Simulation summary

- Au2CuIn (space group I4/mmm): r2SCAN+SOC DOS within ~0.2 eV of EF 0.273 states/eV per atom, average Fermi velocity 13.32 10⁵ m/s
- TlYbBr3 (space group Pm-3m), with the lattice vectors of CsYbBr3: DD-PBE0 (remark: 4f levels left out) calculated Eg (direct) 5.645 eV